Simulation summary

rhombohedral Sc3AgC in No. 167 by r2SCAN -> ω_p 2.14 eV, Fermi-surface rms average of v_F 1.90 ×10⁵ m/s, interconnect figure of merit ρλ 23.4 ×10⁻¹⁶ Ω m², ħω_p,min 1.89 eV, maximum plasma frequency 2.57 eV, ρλ product along the best axis 16.7 ×10⁻¹⁶ Ω m²
hexagonal ScPtSi in No. 189 by r2SCAN -> average partial charge on scandium by Bader partitioning 1.60 e, average partial charge on platinum by Bader partitioning -1.50 e, average partial charge on silicon by Bader partitioning -0.10 e
Sr3Rh2Sn7 in Cmmm by r2SCAN -> Rh 4d orbital occupancy per atom 8.6, E_F-referenced center of mass of the occupied Rh 4d partial DOS -2.50 eV, Sn 5s orbital occupancy per atom 1.6, E_F-referenced center of mass of the occupied Sn 5s partial DOS -7.28 eV, Sn 5p orbital occupancy per atom 2.9, E_F-referenced center of mass of the occupied Sn 5p partial DOS -2.53 eV
Cs2KTaTe4 in I-42m by r2SCAN+rVV10 -> K quadrupolar coupling constant C_Q (absolute value) 3.41 MHz, highest ν_NQR(K) 1.71 MHz, Ta-site V_zz -0.28 ×10²¹ V/m², Ta-site field-gradient asymmetry parameter 0.00, Ta quadrupolar coupling constant C_Q (absolute value) 21.8 MHz, highest ν_NQR(Ta) 4.67 MHz